DFT results

## clean (110) facet of Mo, reaction Zr(NMe2)4 → Zr(NMe2)3* + NMe2* (Zr(NMe2)4 = tetrakis(dimethylamido)zirconium), simulation cell cross-section 1.12 nm²
r²SCAN+rVV10 results
Zr–N separation at the saddle point for the bond that breaks: 2.97 Å
lower bound on ν_imag of the transition state: 40 cm^-1

## clean (0001) facet of Co, reaction Zr(NMe2)4 → Zr(NMe2)3* + NMe2* (Zr(NMe2)4 = tetrakis(dimethylamido)zirconium), simulation cell cross-section 0.84 nm²
r²SCAN+rVV10 results
remark: crowded by its periodic images
Zr–N separation at the saddle point for the bond that breaks: 3.00 Å
lower bound on ν_imag of the transition state: 152 cm^-1